Computed values

| Formula | Space group | Case | Functional | Remark | Formation energy [eV/atom] | experimental value |
|---|---|---|---|---|---|---|
| Ti6In2Se | Fm-3m | - | r2SCAN | - | -0.40 | - |
| Sn3Si2 | Imma | - | r2SCAN | - | 0.16 | - |
| BaPbZr2O6 | R3 | - | SevenNet-l3i5 (machine-learned potential) | - | -2.78 | - |
| TiNiSnS3 | P21/m | sheet, 1 layer | r2SCAN+rVV10 | - | -0.85 | - |
| Hf₆CN₅ | #12 | - | LDA | doubtful: it includes the strain energy of another functional's geometry | -2.04 | - |
| Sn₂ZnO₃ | #59 | two-dimensional (2D) nanosheet, 1 layer thick | r2SCAN+D3(BJ) | - | -1.25 | - |
| TiCo2Al2 | R3m | - | LDA | doubtful: it includes the strain energy of another functional's geometry | -0.17 | - |
| β-BiNbO₄ | - | - | MACE-MPA-0+D3(BJ) (machine-learned potential) | - | -2.28 | - |
| Rb₂LiIrH₆ | #164 | - | WC | doubtful: it includes the strain energy of another functional's geometry | -0.46 | - |
| Cd₆S₂SeTe₃ | #8 | - | HSE06 | - | -0.64 | - |
| HfZr₄Se₁₀ | #12 | - | r2SCAN+D3(BJ) | - | -1.57 | - |
| Ba₂PbBr₃I₃ | #189 | - | r2SCAN | - | -1.98 | - |
| Ba₄Bi₂S | #139 | - | PET-OMat-S (machine-learned potential) | - | -1.16 | - |
| CoPdGe₂Si₂ | #160 | - | r2SCAN | - | -0.15 | - |
| La4RuIr | Cmmm | - | PBEsol | - | -0.34 | - |
| Ba₃AlN₃ | #176 | - | PBEsol+D3(BJ) | doubtful: it includes the strain energy of another functional's geometry | -1.06 | - |
| Hf₃TiBi₂P₂ | #156 | - | GAM | doubtful: it includes the strain energy of another functional's geometry | -0.30 | - |
| Au₄Cu | #87 | - | PBEsol | - | -0.01 | - |
| Al4GaN3As2 | P1 | - | r2SCAN | - | -0.84 | - |
| NbMo3S4Se4 | P-6m2 | - | r2SCAN+rVV10 | doubtful: it includes the strain energy of another functional's geometry | -0.93 | - |
| Sr₄PdAu₃Zn₄ | #6 | - | HSE06 | - | -0.56 | - |
| Zr₄Pd₂Bi₅Sb | #42 | - | PBEsol | - | -0.42 | - |
| Zr5Te4 | I4/m | - | HSE06 | doubtful: it includes the strain energy of another functional's geometry | -0.99 | - |
| Hf₂Si | #189 | - | PET-MAD-S 1.6 (machine-learned potential) | - | -0.69 | Hf2Si (I4/mcm): formation enthalpy -190 kJ/mol (298 K) |
| Ag₄Si₂SeSTe₄ | #8 | - | PBEsol | - | -0.09 | - |
| TiAlBr₆ | #148 | - | r2SCAN | - | -1.35 | - |
| Fe₂BiSb₃F₁₆ | #8 | - | PBEsol | - | -2.17 | - |
| Nb3VIr4 | I4/mmm | - | PBEsol | - | -0.50 | - |
| SrZnSn₂ | #11 | - | WC | - | -0.44 | - |
| MgHfZrAg | #99 | - | r2SCAN | - | -0.11 | - |
| CdSn₅Te₆ | #12 | - | SCAN | doubtful: it includes the strain energy of another functional's geometry | -0.22 | - |
| In₂AlAs₃ | #5 | - | HSE06 | doubtful: it includes the strain energy of another functional's geometry | -0.45 | - |